Q: What does DFT-HSE06 give for the (110) surface of WNi$_3$Zn$_2$ intermetallic (space group P4/mmm, no. 123) (7.5 Å thick) (remark: doubtful: it includes the strain energy of another functional's geometry)?
A: The E$_{surf}$ is 2.2 J/m2.

Q: What does PET-MAD-S 1.6 (machine-learned potential) give for Zr$_2$Sn intermetallic (space group Pnma, no. 62)?
A: The average volume per atom is 22 A^3/atom.